Calculated properties

compound	space group	system	theory	result
wurtzite aluminum nitride	P63mc, hexagonal	beryllium-vacancy pair (Be_Al–V_N), charge -1, spin 1/2, about Cs symmetry, nucleus: N with 4 Al at 1.87 to 1.92 Å, 3.66 Å from the atom with the most spin, mean of 2 alike	DD-PBE0 on HSE06 geometries	isotropic ¹⁴N hyperfine coupling a 3.47 MHz; axial ¹⁴N hyperfine coupling b (A∥ = a + 2b) 0.54 MHz; net spin on the atom (in its Voronoi cell) 0.013 electrons
BN	F-43m	Cr on B's site, charge 0, spin 3/2, about C2v symmetry, nucleus: N with 3 B at 1.49 to 1.53 Å and 1 Cr at 1.81 Å, 1.81 Å from the atom with the most spin, mean of 2 alike	DD-PBE0 on HSE06 geometries	isotropic ¹⁴N hyperfine coupling a -1.41 MHz; axial ¹⁴N hyperfine coupling b (A∥ = a + 2b) 1.11 MHz; quadrupole coupling eQVzz/h of ¹⁴N -2.52 MHz; net spin on the atom (in its Voronoi cell) 0.053 electrons
wurtzite gallium nitride	P63mc, hexagonal	iron-germanium pair (Fe_Ga–Ge_Ga), charge +1, spin 5/2, about Cs symmetry, nucleus: N with 3 Ga at 1.94 to 1.95 Å and 1 Fe at 1.95 Å, 1.95 Å from the atom with the most spin, mean of 2 alike	DD-PBE0 on HSE06 geometries	isotropic ¹⁴N hyperfine coupling a 4.69 MHz; axial ¹⁴N hyperfine coupling b (A∥ = a + 2b) 1.04 MHz; quadrupole coupling eQVzz/h of ¹⁴N -0.75 MHz; net spin on the atom (in its Voronoi cell) 0.183 electrons